## ScGaO<sub>3</sub> [C2/m, No. 12]
PBEsol results
mean bond length between the Sc site and its 7 nearest neighbours: 2.260 Å

## ScTaO<sub>4</sub> [P2<sub>1</sub>, No. 4]
PBE results
mean bond length between the Sc site and its 7 nearest neighbours: 2.182 Å